Q: What does r²SCAN give for PbS₆TaTiTl (#11)?
A: The heat of formation is -1.05 eV atom⁻¹.

Task: estimate the r2SCANh result for NO₂SrTa (#9).
Answer: heat of formation -2.69 eV atom⁻¹

Task: estimate the r²SCAN result for RhV (#65).
Answer: heat of formation -0.43 eV atom⁻¹

Q: What does r2SCAN+rVV10 give for GeAs2Se4 (R-3m)?
A: The heat of formation is -0.12 eV atom⁻¹.